Computed values

Within DFT (PBEsol), the band of the antisymmetric N-C stretch of CH3 bonded to N (mixed with the rock of CH3 bonded to N; one mode per cell) at the reacting site after the step O-H* + SiMe2(NMe2)2 → O-SiMe2(NMe2)* + HNMe2 on Q³ α-cristobalite SiO2(101) surface (4.9 SiOH nm⁻²) (1.6 nm² supercell) (remark: the product may have lower forms) is found to have a mean length of the stretching bonds of 1.468 Å. A Si atom (bonded to C and 3 Cl) of intact adsorbed SiMeCl3 on pristine Rh(111) (adsorbate coverage of 1.01 per nm²) was studied in RPBE ΔSCF on r2SCAN+rVV10 geometries (remark: its lab check passed, but had no case like this; at best metastable, as a reacted form is lower), where its core-level Si 2p3/2 binding energy (from the Fermi level, calibrated to one measured line) equals 102.65 eV. thermal ALD of Ni on Ni(111) from Ni(iPr-dad)2, then HI, then H2 (doses: 10 Pa for 2 s then 100 Pa for 10 s then 100 Pa for 10 s, with 5 s purges, iPr-dad: 1,4-diisopropyl-1,4-diazabutadiene) was studied in a mean-field microkinetic model on optB88-vdW//rev-vdW-DF2 (worse than guessing on published processes) (remark: this model missed its lab check; the model has no sink for the precursor's carbon, so any that stays limits growth), where its lowest temperature of the ALD window (scanned from 50 to 400 °C) equals 275 °C. out-diffusion of fluorine at the Al-terminated (001) surface of θ-CuAl2 (9.6 F/nm² adlayer (7 per cell), initial state: weakest-bound atom at its most stable site up to 2.15 Å deep, final state: at its most stable surface site, others adsorbed throughout) was studied in BEEF-vdW on rescaled rev-vdW-DF2 geometries (remark: not checked against measurements; the layer reconstructs the surface, and other reconstructions may be lower; a whole plane shifted sideways, so it may depend on the slab's size; metastable, as a structure with a displaced host atom lies lower; the saddle leads to a state with a displaced host atom), where its overall barrier (without zero-point energy) equals 0.34 eV. Within r2SCAN meta-GGA, an O atom (bonded to 2 In and 2 Ga; 3.84 Å from the defect) at an O vacancy holding two H (charge +2; as one H on metal and a hydroxyl; the missing O was bonded to 3 Ga; nearest metals Ga at 1.9 Å, Ga at 1.9 Å, Ga at 3.1 Å, Ga at 3.8 Å and Ga at 3.9 Å) in amorphous In-Ga oxide (In:Ga = 1:5) (remark: not checked against measurements; a learned potential made the glass; without the cell's charged background, about 0.2 eV higher per unit of positive charge; with the core hole its sign may differ) is found to have an initial-state O 1s binding-energy shift (relative to its element's mean in the defect-free film) of 0.47 eV and an initial-state O 1s binding-energy shift (relative to the same atom without the defect) of 0.27 eV. Within r2SCAN meta-GGA, an In atom (bonded to 5 O; to 6 O without the defect; 3.36 Å from the defect) at an O vacancy holding two H (charge 0; as two H on metals; the missing O was bonded to 2 In and 2 Ga; nearest metals Ga at 1.8 Å, In at 2.3 Å, Ga at 2.5 Å, In at 2.6 Å and Ga at 3.5 Å) in amorphous In-Ga-O with In:Ga = 3:1 (remark: such values missed their lab check, which had only other elements; a learned potential made the glass) is found to have a quadrupole coupling C_Q of ¹¹⁵In of 275 MHz and a field-gradient asymmetry η of 0.75. Within TASK, near-interface Ge_Hf in an a-HfO2/a-SiO2 stack (interface 2, depth 0.1 Å into a-HfO2, 7 oxygen neighbors) (remark: one site in one model; a metastable level in HSE06; the same calculation in HSE06 missed its lab check) is found to have a transition level above valence band of amorphous HfO2 (0/-1) of 3.22 eV. gaseous Cu(nacnac)(SMe2) (name: (dimethyl sulfide)(N,N'-dimethyl-2,4-pentanediiminato)copper) was studied in ωB97M-V//ωB97X-D3(BJ) (remark: the ion is at best metastable), where its Cu 4s share of the extra electron's orbital in the fragmented anion equals 63 %, its N 2p share of the extra electron's orbital in the fragmented anion equals 4 %, its share of the extra electron's orbital in the fragmented anion that lies outside the free atoms' occupied shells equals 24 % and its root-mean-square radius of the extra electron's orbital in the fragmented anion equals 2.9 Å.